[HSE06] AuWTa, thin film exposing the (100) face, ca. 8 Å thick, outermost gold exchanged for copper: work function φ = 4.06 eV